Crystal & Space group & Theory & Volume [Å³ per atom] \\
\hline
ScMg$_{3}$Zn$_{8}$ & No. 156 & DFT-r2SCAN & 16 \\
Ba$_{2}$Pt$_{4}$Zn$_{3}$In & No. 115 & DFT-r2SCAN & 21 \\
RbBiSeS & No. 160 & r2SCAN+rVV10 & 30 \\
Co3Te4 & C2/m & DFT-r2SCAN & 20 \\
Tl$_{4}$PaU$_{3}$O$_{12}$ & No. 229 & r2SCAN+U & 16 \\
LaPdPtSi & P4/nmm & DFT-r2SCAN & 21 \\
RbIrCdH$_{6}$ & No. 149 & DFT-r2SCAN & 14 \\
Ba$_{3}$Pd$_{4}$Cu$_{4}$ & No. 217 & DFT-r2SCAN & 22 \\
Nb$_{2}$MoTe$_{2}$Se$_{4}$ & No. 160 & r2SCAN+rVV10 & 24 \\
BeSiO$_{3}$ & No. 72 & DFT-r2SCAN & 11 \\
CaMg$_{5}$Sn$_{6}$ & No. 71 & DFT-r2SCAN & 24 \\
Na3AmI6 & C2 & r2SCAN+rVV10 & 38 \\
TaCoNi$_{2}$ & No. 123 & DFT-r2SCAN & 12 \\
TiCu$_{5}$ & No. 65 & DFT-r2SCAN & 12 \\
Ba$_{3}$PbBr$_{4}$F$_{4}$ & No. 99 & r2SCAN+rVV10 & 24 \\
Ba$_{3}$LaPt$_{2}$O$_{9}$ & No. 15 & DFT-r2SCAN & 16 \\
ScHfNiIr & F-43m & DFT-r2SCAN & 16 \\
Ag$_{8}$As & No. 139 & DFT-r2SCAN & 17 \\
ordered Ta$_{0.5}$Nb$_{0.5}$Te$_{2}$ & No. 1 & r2SCAN+rVV10 & 27 \\
Cu2O2F & I4/mmm & DFT-r2SCAN & 14 \\
SrPtAl$_{6}$ & No. 123 & DFT-r2SCAN & 20 \\
SbB$_{2}$O$_{4}$F & No. 145 & DFT-r2SCAN & 11 \\
Co$_{2}$RhIr$_{2}$ & No. 164 & DFT-r2SCAN & 13 \\
K$_{5}$AsS$_{4}$Br$_{2}$ & No. 38 & r2SCAN+rVV10 & 32 \\